Simulation summary

* ZrV2N3 (I4/mmm): SevenNet-0 (machine-learned potential) C11 348.5 GPa, C12 283.0 GPa, C13 193.8 GPa, C33 450.5 GPa, C44 -26.99 GPa
* AuGaTe2 (P-3m1, no. 164): PET-OMat-S (machine-learned potential) C11 54.48 GPa, C12 43.50 GPa, C13 38.08 GPa, C33 95.32 GPa, C44 1.89 GPa